Q: What does AM05 give for a (11-20)-oriented surface of CuNbO<sub>3</sub> (R-3c, rhombohedral) (7.7 Å film)?
A: The electron affinity is 4.5 eV.

Q: What does PBEsol give for Ti<sub>4</sub>Ni<sub>4</sub>Ge<sub>2</sub>PtSi (Pm, monoclinic)?
A: The volume is 14 Å³ per atom.